Simulation summary

We ran LAK on r2SCAN geometries on an O atom (bonded to 3 Ga; 2.73 Å from the defect) at an O vacancy (charge 0; the missing O was bonded to 1 In, 2 Ga and 1 Zn; nearest metals In at 1.6 Å, Zn at 2.0 Å, Ga at 2.3 Å, Ga at 2.5 Å and Ga at 2.8 Å) in non-crystalline InGaZnO$_4$ (remark: such values missed their lab check; a learned potential made the glass) and found that its oxygen-17 quadrupolar coupling C_Q is 5.33 MHz.